Computed values

tetragonal Ba3CaAs2O (P4/mmm) (fixed Ba3CaP2O cell) was studied in GGA-PBE, where its mean nearest-neighbor separation equals 2.716 Å and its mean distance between the As site and its first-shell neighbors equals 2.707 Å.
Within GGA-PBE, rhombohedral AlBP2 (R3m) is found to have a mean atomic volume of 16 Å^3/atom.
Within PW91, cubic TiW (Pm-3m) (under biaxial strain of -0.5% in the (001) plane) is found to have a DOS near EF (about ±0.2 eV) of 1.690 states/eV per atom, an average electron speed at the Fermi level of 4.403 10⁵ m/s, a strain-induced change in total energy of 0.313 meV/atom and an avg. in-plane stress (+ = tension) of -0.808 GPa.
HfWO4 (C2/m) was studied in MACE-MPA-0 (machine-learned potential) (remark: doubtful: it relaxed to a cell whose proportions differ from the given one's by over 8%), where its mean atomic volume equals 14 Å^3/atom.
Within GGA-PBE, rhombohedral ScLaLuAlO6 (R3) is found to have a calculated band gap Eg of 4.7 eV.
orthorhombic BaPbZr2O6 (Pmm2) was studied in GGA-PBEsol, where its Debye temperature from elastic constants equals 433.3 K.
Within r²SCAN, fcc Co is found to have a Debye temperature from elastic constants of 525.1 K. Experiment gives it a Debye temperature of 410 K (cubic).
cubic Cs3BiCl6 (Fm-3m) was studied in rSCAN, where its calculated Eg^dir equals 4.393 eV.
FeNiB2 (Amm2) was studied in PW91, where its DOS near EF (about ±0.2 eV) equals 0.431 states/eV per atom, its average electron speed at the Fermi level equals 3.177 10⁵ m/s, its spin polarization near EF equals 8.38 % and its largest on-site spin moment equals 1.002 μB.
Within PBE+D3(BJ), trigonal Se (P3121) (remark: without LO-TO splitting) is found to have a maximum zone-center phonon frequency (no LO-TO splitting) of 203 1/cm. Experiment gives Se (trigonal selenium, P3121) a highest zone-centre phonon of 237 cm⁻¹ (single crystal, A1, Raman).
Within GFN1-xTB (tight binding), orthorhombic Ga3PAs2 (Imm2) is found to have a mean atomic volume of 23 Å^3/atom.
Within GLLB-SC, spinel CdAl2O4 (remark: doubtful) is found to have a harmonic average of the effective mass of holes over crystal directions of 0.897 mₑ.
Within MACE-MPA-0 (machine-learned potential), trigonal Cd4As2S (P3m1) (-3% biaxial strain in (0001), no Poisson relaxation) is found to have a strain-induced change in total energy of 16.45 meV/atom and an avg. in-plane stress (+ = tension) of -3.072 GPa.
Within r²SCAN, cubic ordered Al0.25In0.75Sb (P-43m) is found to have a lowest zone-centre optic mode frequency (negative when imaginary) of 41.40 1/cm.
rhombohedral NbVCSi (R3m) was studied in GGA-PBEsol, where its mean atomic volume equals 13 Å^3/atom.
rhombohedral V2CSi (R-3m) (under biaxial strain of +0.75% in the (0001) plane) was studied in GGA-PBEsol, where its lattice constant a equals 2.893 Å, its lattice parameter c equals 18.92 Å, its crystallographic density Dx equals 5.159 g/cm³, its mean nearest-neighbor separation equals 2.162 Å, its distance from silicon to the closest atom in its first coordination shell equals 2.645 Å and its longest center-to-vertex distance in the Si coordination polyhedron equals 2.893 Å.
rhombohedral Mg3Zn4S2Se5 (R3m) (shear strain of +2.25% between the [1-100] and [0001] directions) was studied in GGA-PBE, where its electron effective mass m* equals 0.15 mₑ.
InAl4Sb5 (Cm) was studied in GGA-PBE (remark: doubtful: it includes the strain energy of another functional's geometry), where its ΔHf equals -0.1 eV atom⁻¹.
PtAu (P4/mmm) (-0.5% biaxial strain in the (110) plane) was studied in EAM (force field), where its strain-induced change in total energy equals 0.487 meV/atom and its avg. in-plane stress (+ = tension) equals -0.957 GPa.
CdBiO2Cl (P21/m) (+1% uniaxial strain along [001]) was studied in PBE+D3, where its electron effective mass m* equals 0.67 mₑ.
hexagonal Ag3Au3Sn2 (P-6m2) was studied in GGA-PBEsol, where its DOS near EF (about ±0.2 eV) equals 0.266 states/eV per atom.
Within r²SCAN, GeIn (Pm-3m) (on the lattice of PdIn) is found to have a calculated band gap Eg of 0.0 eV.
Within PW91, HfTaCN (P4/mmm) is found to have a ΔHf of -1.2 eV atom⁻¹.
Within GGA-PBEsol, tetragonal BaAl4 (I4/mmm) (at 8 GPa) is found to have a calculated band gap Eg of 0.0 eV.